Simulation summary

rVV10 run on monoclinic Hf2H4SeS3 (Cm, no. 8) (remark: doubtful) finished: electron effective mass = 0.59 m_e
DFT (r2SCAN) run on Li3Y2ScS3Te3 (P31m) finished: volume = 26 Å³/atom
DFT (PBEsol) run on tetragonal CaNbNO2 (P4mm, no. 99) finished: bulk modulus = 101 GPa
HISS run on BeZnTe2 (I-42d) (remark: without LO-TO splitting) finished: highest zone-center phonon = 481 cm-1
B3PW91 run on tetragonal NaBaBi (P4/nmm, no. 129) finished: calculated smallest direct gap = 1.417 eV
DFT-LDA run on cubic InAl3Sb4 (P-43m, no. 215), at 1 GPa finished: volume = 29 Å³/atom
DFT (PBEsol) run on tetragonal TaSiP (P4/nmm, no. 129) finished: volume = 15 Å³/atom
DFT (r2SCAN) run on rhombohedral B2PSb (R3m, no. 160), +1% uniaxial strain along [0001] finished: volume = 15 Å³/atom